DFT results

r2SCAN+rVV10 gives Ag1 Br4 Mn1 (P2$_1$/c) a ΔE$_f$ of -0.8 eV atom⁻¹. HSE06 hybrid DFT gives Hf1 La2 Mg1 O6 (P2$_1$/c) a ΔE$_f$ of -3.5 eV atom⁻¹. B3LYP gives In1 O24 Pb7 Zr8 (P1) a ΔE$_f$ of -2.7 eV atom⁻¹. HSE06+D3 gives C2S2F4 (Pbca) a ΔE$_f$ of -1.0 eV atom⁻¹. r2SCAN meta-GGA predicts that TlPdSe (C2/m) has a ΔE$_f$ of -0.4 eV atom⁻¹. r2SCAN meta-GGA gives Hf3Si (P42/n) a ΔE$_f$ of -0.6 eV atom⁻¹. r2SCAN meta-GGA predicts that P2 Ru3 (P$\bar{3}$m1) has a ΔE$_f$ of -0.6 eV atom⁻¹. r2SCAN meta-GGA predicts that Nb5 Ta5 W2 (C2/m) has a ΔE$_f$ of 0.0 eV atom⁻¹. r2SCAN meta-GGA gives As4 Ba3 Cu4 (C2/m) a ΔE$_f$ of -0.8 eV atom⁻¹. r2SCAN+rVV10 predicts that antiperovskite Ca3SnO (Pm-3m) has a ΔE$_f$ of -1.8 eV atom⁻¹. r2SCAN+rVV10 predicts that In1 Sm2 Te1 (Cmcm) has a ΔE$_f$ of -1.2 eV atom⁻¹. r2SCAN meta-GGA predicts that Ba1 O6 W2 (C2/m) has a ΔE$_f$ of -2.5 eV atom⁻¹. r2SCAN meta-GGA gives Ta1 Tc2 Ti1 (Fm$\bar{3}$m) a ΔE$_f$ of -0.6 eV atom⁻¹. r2SCAN meta-GGA predicts that Au3 Ba1 Pd2 (P6/mmm) has a ΔE$_f$ of -0.6 eV atom⁻¹. r2SCAN+rVV10 predicts that Ho1 Na1 O2 (C2/c) has a ΔE$_f$ of -3.1 eV atom⁻¹. r2SCAN meta-GGA gives In1 Zn1 Zr1 (Cmmm) a ΔE$_f$ of -0.4 eV atom⁻¹. r2SCAN+rVV10 gives Ag2 Bi1 Y5 (I4/mcm) a ΔE$_f$ of -0.4 eV atom⁻¹. r2SCAN meta-GGA gives Mg1 O6 V3 (C2/m) a ΔE$_f$ of -2.6 eV atom⁻¹. r2SCAN meta-GGA predicts that Ba2GdNbO6 (I4/m) has a ΔE$_f$ of -3.3 eV atom⁻¹. r2SCAN meta-GGA predicts that As2 Ba1 Cu4 (R$\bar{3}$m) has a ΔE$_f$ of -0.4 eV atom⁻¹. r2SCAN meta-GGA predicts that Ge1 In1 Li1 O4 (Pnma) has a ΔE$_f$ of -2.0 eV atom⁻¹. r2SCAN meta-GGA predicts that ilmenite potassium metaantimonate has a ΔE$_f$ of -1.8 eV atom⁻¹. r2SCAN meta-GGA gives C1 Pd24 Ti8 (I4/mmm) (no spin) a ΔE$_f$ of -0.6 eV atom⁻¹. r2SCAN meta-GGA gives Cu2MgSiSe3S (Cm) a ΔE$_f$ of -0.7 eV atom⁻¹.